Computed values

Crystal	System	Functional	Remark	ΔG of the product complex vs. separated reactants (25 °C) [kJ mol⁻¹]
aqueous oxidation of the Si-As bond of SiH2(OH)-AsH2 (a cluster model of arsenic-doped silicon) by peracetic acid	3 further explicit waters, etchant at 1 mol/L, multistep oxidation	PBE0-D3(BJ)/SMD//B3LYP-D4	this method missed its lab check	-360.8
wet-etch reaction in which aqueous OH⁻ breaks the Si-Si bond of silicon modeled as a SiF₃-SiH₃ cluster	3 further explicit waters, etchant at 1 mol/L, associative path	ωB97M-V/C-PCM//B3LYP-D4	this method missed its lab check	-188.7
reaction of Si(NH₂)₂F-NHSiH₃ (SiN cluster model) with liquid water to break the Si-N bond	1 further explicit water, in pure water, associative path	LC-ωPBE-D3(BJ)/SMD//B3LYP-D4	this method missed its lab check	-52.8
aqueous cleavage of the Si-O bond of Si(OH)-O at a corner of the prism Si6O9, on the edge between its two triangles, whose other corners bear H (a cluster model of SiO2) by HF	3 further explicit waters, etchant at 1 mol/L, associative path	LC-ωPBE-D3(BJ)/SMD//B3LYP-D4	this method missed its lab check	15.9
the aqueous cleavage of the Si-N bond of Si(SiH3)(NH2)2-NHSiH3 (a cluster model of silicon-rich nitride) by H3PO4	3 further explicit waters, etchant at 1 mol/L, associative path	LC-ωPBE-D3(BJ)/SMD//B3LYP-D4	this method missed its lab check	-40.3
reaction of the F⁻ anion with the silicon nitride model compound Si(NHSiH₃)₂(NH₂)-NHSiH₃ to break the Si–N bond under aqueous conditions	3 further explicit waters, etchant at 1 mol/L, associative path	ωB97M-V/SMD//B3LYP-D4	this method missed its lab check	0.3
SiON wet-etch step in which HF cleaves the Si-N bond of the model cluster Si(OSiH₃)₃-NHSiH₃ in water	3 further explicit waters, etchant at 1 mol/L, associative path	LC-ωPBE-D3(BJ)/SMD//B3LYP-D4	this method missed its lab check	-6.8
scission of the Si-N bond of Si(NH₂)₃-N(SiH₃)₂ (a Si3N4 model cluster) by H₂PO₄⁻ in aqueous solution	3 further explicit waters, etchant at 1 mol/L, associative path	ωB97M-V/SMD//B3LYP-D4	this method missed its lab check	-66.5
In–As bond cleavage in In(OH)₂(H₂O)-AsH₂ (a cluster model of InAs) by H₂SO₄ in aqueous solution	3 further explicit waters, etchant at 1 mol/L, its parts already together, a path on which the metal first binds the new group	PBE0-D3(BJ)/SMD//B3LYP-D4	this method missed its lab check; includes the metal's uptake of water; the metal may hold too few waters	-22.9
Si–O bond cleavage in SiF₃-OSi(CH₃)₃ (silylated oxide or low-k film cluster model) by OH⁻ in aqueous solution	3 further explicit waters, etchant at 1 mol/L, associative path	r2SCAN-D4/SMD//B3LYP-D4	this method missed its lab check	-52.0
Si-Si bond scission (Si cluster model: Si(SiH₃)₂(OH)-SiH₃, etchant: HF + H₃O⁺, solvent: water)	3 further explicit waters, etchant at 1 mol/L, its parts already together, associative path	r2SCAN-D4/SMD//B3LYP-D4	this method missed its lab check; a structure keeps a stray imaginary mode	-71.7
aqueous cleavage of the Ga-O bond of [Ga(OH)3-OSi(OH)3]⁻ (a cluster model of a silicate of Ga) by H2O2 (keeping its O-O bond)	3 further explicit waters, etchant at 1 mol/L, a path on which the metal first binds the new group	ωB97M-V/C-PCM//B3LYP-D4	this method missed its lab check; includes the metal's uptake of water; the metal may hold too few waters; forms with a further bridge, which can be much lower, were left out	10.9
Al-O scission by HO₂⁻(aq) (no O-O scission in the anion, Al₂O₃ modeled as the cluster Al(OH)₂(H₂O)-OAl(OH)₂(H₂O))	3 further explicit waters, etchant at 1 mol/L, a path on which the metal first binds the new group	r2SCAN-D4/SMD//B3LYP-D4	this method missed its lab check; includes the metal's uptake of water; the metal may hold too few waters; forms with a further bridge, which can be much lower, were left out	-40.4
Si(OH)₂F-NHSiH₃ + HF reaction in water (Si–N bond breaking, silicon nitride cluster model)	3 further explicit waters, etchant at 1 mol/L, associative path	r2SCAN-D4/SMD//B3LYP-D4	this method missed its lab check	-42.2
the aqueous cleavage of the Si-Si bond of Si(OH)F-Si on an edge of a ten-atom cage cut from silicon and capped with H, as on a (100) face (a cluster model of silicon) by HF2⁻	3 further explicit waters, etchant at 1 mol/L, associative path	ωB97M-V/C-PCM//B3LYP-D4	this method missed its lab check	-107.8
Si(OH)₃-NH₂ + N(CH₃)₄⁺/OH⁻ reaction in water (Si–N cleavage, silicon nitride cluster model)	3 further explicit waters, etchant at 1 mol/L, its parts already together, associative path	ωB97M-V/C-PCM//B3LYP-D4	this method missed its lab check	-64.6
cleavage of the B–N bond by aqueous OH⁻ in the B(OH)₂-NHSiH₃ cluster model of SiBN	3 further explicit waters, etchant at 1 mol/L, associative path	ωB97M-V/SMD//B3LYP-D4	this method missed its lab check	-19.2
aqueous cleavage of the Si-F bond of Si(OSiH3)(OH)2-F (a cluster model of fluorinated SiO2) by water	3 further explicit waters, in pure water, associative path	r2SCAN-D4/SMD//B3LYP-D4	this method missed its lab check	19.2
scission of the Si-N bond of Si(OH)₂F-NHSiH₃ (a Si3N4 model cluster) by HF₂⁻ in aqueous solution	3 further explicit waters, etchant at 1 mol/L, associative path	r2SCAN-D4/SMD//B3LYP-D4	this method missed its lab check	-46.1
aqueous cleavage of the Sb-O bond of Sb(OH)2-OSb(OH)2 (a cluster model of the native oxide of a III-V compound of Sb) by acid hydrolysis with H3O⁺	3 further explicit waters, etchant at 1 mol/L, associative path	LC-ωPBE-D3(BJ)/SMD//B3LYP-D4	this method missed its lab check; probably too high, as the hydronium must stay beside the bond	24.4
the aqueous cleavage of the Si-O bond of Si(OH)3-OH by H3PO4	3 further explicit waters, etchant at 1 mol/L, associative path	r2SCAN-D4/SMD//B3LYP-D4	this method missed its lab check	5.2
the aqueous cleavage of the Si-Ge bond of SiF3-GeH3 (a cluster model of SiGe) by OH⁻	3 further explicit waters, etchant at 1 mol/L, associative path	DLPNO-CCSD(T)/CBS//B3LYP-D4 plus ωB97M-V/SMD solvation	this method missed its lab check	-164.3
the aqueous cleavage of the Si-Si bond of Si(OH)3-SiH3 (a cluster model of silicon) by NH2O⁻	3 further explicit waters, etchant at 1 mol/L, associative path	ωB97M-V/C-PCM//B3LYP-D4	this method missed its lab check	-123.8
aqueous cleavage of the In-O bond of In(OH)2(H2O)-OGa(OH)2(H2O) (a cluster model of an oxide of In, Ga, Zn or Sn, such as IGZO or ITO) by H3PO4	3 further explicit waters, etchant at 1 mol/L, a path on which the metal first binds the new group	ωB97M-V/C-PCM//B3LYP-D4	this method missed its lab check; includes the metal's uptake of water; the metal may hold too few waters; forms with a further bridge, which can be much lower, were left out	-60.1
reaction of the F⁻ anion with the silicon nitride model compound Si(NH₂)₃-NHSi(NH₂)₃ to break the Si–N bond under aqueous conditions	3 further explicit waters, etchant at 1 mol/L, associative path	ωB97M-V/C-PCM//B3LYP-D4	this method missed its lab check	54.7
In silicate In-O bond cleavage by HF (In(OH)₂(H₂O)-OSi(OH)₃ cluster, water as solvent)	3 further explicit waters, etchant at 1 mol/L, a path on which the metal first binds the new group	ωB97M-V/C-PCM//B3LYP-D4	this method missed its lab check; includes the metal's uptake of water; the metal may hold too few waters; forms with a further bridge, which can be much lower, were left out	-41.3
Si(NH₂)(OH)₂-NHSiH₃ + H₃PO₄ reaction in water (Si–N bond breaking, silicon nitride cluster model)	3 further explicit waters, etchant at 1 mol/L, associative path	ωB97M-V/SMD//B3LYP-D4	this method missed its lab check	-23.3
acid hydrolysis of the Ge–O bond in the GeO₂ cluster model Ge(OH)₃-OGe(OH)₃ by aqueous H₃O⁺	3 further explicit waters, etchant at 1 mol/L, associative path	ωB97M-V/SMD//B3LYP-D4	this method missed its lab check; probably too high, as the hydronium must stay beside the bond	36.4
breaking of the silicon-silicon bond in SiH₂(OH)-SiH₂SiH₃ (a molecular model of silicon) by the F⁻ ion in water	3 further explicit waters, etchant at 1 mol/L, associative path	ωB97M-V/SMD//B3LYP-D4	this method missed its lab check	-63.8
wet-etch reaction in which aqueous OH⁻ breaks the Si-Si bond of silicon modeled as a Si(OH)₂F-SiH₃ cluster	3 further explicit waters, etchant at 1 mol/L, associative path	LC-ωPBE-D3(BJ)/SMD//B3LYP-D4	this method missed its lab check	-121.2
the aqueous cleavage of the Si-N bond of Si(NH2)2(OH)-NHSiH3 (a cluster model of silicon nitride) by acid hydrolysis with H3O⁺	no further explicit waters, etchant at 1 mol/L, associative path	DLPNO-CCSD(T)/CBS//B3LYP-D4 plus ωB97M-V/SMD solvation	this method missed its lab check; with so few waters the separated reactants lie too high, so the etchant seems too reactive	-107.7
the aqueous cleavage of the Si-O bond of Si(CH3)(OH)2-OSiH3 (a cluster model of a low-k organosilicate) by water (helped by H2SO4)	3 further explicit waters, etchant at 1 mol/L, its parts already together, associative path	ωB97M-V/C-PCM//B3LYP-D4	this method missed its lab check	24.3